{"compound": "WC-type NbN", "space_group": "P-6m2", "system": "+4.5% shear strain between [0001] and [11-20]", "method": "CHGNet 0.3.0 (machine-learned potential)", "E(ε) − E(0) [meV/atom]": 4.706, "shearing stress (τ) [GPa]": 2.993}
{"compound": "NbP2", "space_group": "#12", "system": "-2% isotropic strain within the (010) plane", "method": "GGA-PBEsol", "E(ε) − E(0) [meV/atom]": 16.81, "average in-plane stress (tensile positive) [GPa]": -8.778}